1. BiTeCl, sheet, -1.6% uniaxial strain along a shortest lattice vector: HSE06+D3(BJ) computed E_g (direct) 2.472 eV
2. ordered WS1.5Se0.5 (P3m1, trigonal): PBE0@PBE computed E_g (direct) 2.606 eV
3. ordered Zn0.5Hg0.5S0.5Se0.5 (Pmm2, orthorhombic), -1.5% biaxial strain in the (001) plane: DFT (r2SCAN) computed E_g (direct) 0.475 eV
4. ordered In0.5GaAl0.5Se3 (Cm, monoclinic): HSE06@PBE computed E_g (direct) 1.253 eV